DFT results

A (110)-oriented surface of Ag4NiSc5 [P4/mmm] (9.3 Å film) was studied in DFT-LDA, where its work function equals 3.19 eV.

A (110)-oriented film of C5Nb4V (about 9 Å thick ({321} on the underlying cubic axes), with Ta for the outermost Nb) was studied in hybrid DFT (HSE06), where its work function equals 3.64 eV.

A (010)-oriented film of IPtSr2 (about 9 Å thick (on the ordered crystal's own axes), with Cl for the outermost I) was studied in DFT (r2SCAN), where its work function equals 2.34 eV.

A (100)-oriented surface of AgSb5Sn4 [I4/mmm] (8.5 Å film) was studied in SOGGA, where its work function equals 4.45 eV.

A sheet of V2MoTe6 [C2/m] (2 layers) was studied in HSE06+D3(BJ), where its work function equals 4.71 eV.

Within optB88-vdW, the (100) surface of Ti4N5 [I4/m] (9.9 Å film) is found to have a work function of 3.48 eV.

Within DFT (PBEsol), a (110)-oriented surface of Al3Ti2 [P4/m] (13.3 Å film) is found to have a work function of 3.82 eV.

A (110)-oriented surface of Mo3Ti4 [C2/m] (8.0 Å film) was studied in DFT (r2SCAN), where its work function equals 3.45 eV.

Within DFT (r2SCAN), a (100)-oriented surface of NbNiRh [Amm2] (13.5 Å film) is found to have a work function of 4.49 eV.

Within r2SCAN+SOC, a (0001)-oriented surface of Ga2Pt2ScZn2 [R-3m] (6.9 Å film) is found to have a work function of 4.22 eV.

Within hybrid DFT (HSE06), a (001)-oriented surface of PtSi2Zr [Cmcm] (9.8 Å film) is found to have a work function of 4.48 eV.

Within DFT (PBEsol), a (001)-oriented film of CrIr2 (about 8 Å thick ({0001} on the underlying hexagonal axes)) is found to have a work function of 5.31 eV.